Calculated properties

1. Ga2SeS (space group Pmn21), (100) surface, 7.5 Å film: GLLB-SC calculated lowest direct bandgap 2.576 eV
2. Ga2InP2As (space group Imm2), (010) surface, 12.0 Å film: r2SCAN meta-GGA VBM depth below vacuum 5.27 eV
3. NaAg2 (space group P6/mmm), In substitutional on Ag, 1/18 substitution: r2SCAN meta-GGA substitution energy E_sub -0.36 eV
4. Ge2As2Te5 (space group P-3m1), neutral Te antisite on the As site, supercell size: 36 atoms, reference: pure elements: MACE-MPA-0 (machine-learned potential) (remark: doubtful: it includes the strain energy of another functional's geometry) formation energy E_f 0.41 eV
5. Ga2O3, thin film exposing the (100) face, ~12 Å thick, outermost Ga replaced by Al: DFT (PBE) average nearest-neighbor distance ⟨dNN⟩ 1.875 Å, z_max − z_min of the atomic positions 9.971 Å, distance from a substituted site to the nearest host atom in the film 1.821 Å
6. rutile GeO2, (001) surface plane, 4.3-Å-thick slab: r2SCAN meta-GGA VBM depth below vacuum 7.21 eV
7. PdNiSi2 (space group Pmn2_1): RPBE (remark: doubtful: it includes the strain energy of another functional's geometry) formation energy -0.42 eV/atom
8. TaW2 (space group Fmmm): DFT (PBEsol) atomic volume 16.2 Å3/atom